Calculated properties

According to PBE, zinc chloride (R-3m, rhombohedral) has an average electron effective mass of 0.37 m₀.
At the WC level, alpha-Sr3P2O8 (R-3m, rhombohedral) (uniaxial strain ε = -1% along [11-20]) shows an average electron effective mass of 0.44 m₀.
According to PBEsol, Pb2SnTiO6 (P2_1/c, monoclinic) (under biaxial strain of +3% in the (001) plane, other dimensions fixed) has an average electron effective mass of 0.47 m₀.
At the AM05 level, ordered In0.4Al0.6P0.4As0.6 (R3m, rhombohedral) shows an average electron effective mass of 0.09 m₀.
At the optB88-vdW level, ordered InSe0.5S0.5 (R3m, rhombohedral) shows an average electron effective mass of 0.08 m₀.
According to r2SCAN, ordered Sc0.5In0.5N (R-3m, rhombohedral) has an average electron effective mass of 0.73 m₀.
According to LDA, Zn3SeTe2 (I-4m2, tetragonal) has an average electron effective mass of 0.08 m₀.
At the RPBE level, a free-standing 2D crystal of ordered Cd0.75Zn0.25Cl2 shows an average electron effective mass of 0.46 m₀.
At the r2SCAN+D3(BJ) level, K2CdF2Cl2 (P4/mmm, tetragonal) shows an average electron effective mass of 0.50 m₀.
According to RPBE, scheelite-type hafnium germanate (uniaxial strain ε = -0.5% along [100]) (remark: doubtful) has an average electron effective mass of 0.72 m₀.
At the PBE level, Li6Hf2O7 (C2/c, monoclinic) shows an average electron effective mass of 0.83 m₀.
According to PBEsol, RbAgO (I4/mmm, tetragonal) has an average electron effective mass of 0.49 m₀.